tetragonal Be$_2$GeSiAs$_4$ (#82), H in an interstitial position by the study of a defect (r2SCAN, against HSE06's band edges) -> energy of formation of the defect with the Fermi energy at the gap centre, in the growth limit that favours it 2.07 eV
MnSn2S2Cl2 (C2/m), (001) surface by r2SCAN+rVV10 -> surface energy per unit area 0.13 J/m^2
tetragonal Ni$_3$Pt$_2$Te (#129) by r2SCAN -> formation enthalpy -0.14 eV atom⁻¹
β-Zr$_2$N$_2$S by HSE06 -> formation enthalpy -1.89 eV atom⁻¹
triclinic Ti$_2$ON$_2$ (#1), neutral N vacancy, N-rich regime by r2SCAN -> E$_f$ 1.97 eV
orthorhombic CsTbTeI$_2$ (#62) by HSE06 (remark: 4f levels left out) -> theoretical band gap 2.76 eV
orthorhombic Cd$_2$InGaGe$_2$N$_6$ (#33) by r2SCAN -> density 6.71 g/cm³, energy relative to the most stable decomposition products 6 meV per atom, cohesive energy (E$_{coh}$) 3.85 eV atom⁻¹
cubic MgSeO$_4$·2H$_2$O (#220) by r2SCAN -> density 2.84 g/cm³, energy relative to the most stable decomposition products 48 meV per atom, cohesive energy (E$_{coh}$) 3.83 eV atom⁻¹
monoclinic K$_2$InGaS$_4$ (#15) by r2SCAN -> net magnetization 0.00 μ_B/atom
monoclinic Li$_8$Zr$_7$N$_{12}$ (#12) by HSE06 -> theoretical minimum direct band gap 2.43 eV, theoretical E$_g$^SOC 2.03 eV
monoclinic NiFe$_2$(PO$_4$)$_2$ (#14) by r2SCAN+U -> bulk modulus B 101 GPa
tetragonal LiMg$_{14}$InSe$_2$S$_{14}$ (#123) by HSE06 -> theoretical band gap 2.62 eV